Simulation summary

At the hybrid DFT (HSE06) level, CaZrV2O8 [I-4m2] shows a calculated band-gap energy of 4.0 eV.